At the r2SCAN+U+rVV10 level, RbCuCl3 (rubidium copper trichloride) (C2/c) shows a maximum spin moment within an atomic sphere of 0.59 μ_B and a relative energy of the lowest-lying non-altermagnetic spin structure (lowest altermagnet taken as zero) of -6.7 meV per magnetic atom. At the r²SCAN level, calcium iridium antimonide (Ca2Ir2Sb) (C2/c) shows a volume of 22.0 Å³ per atom.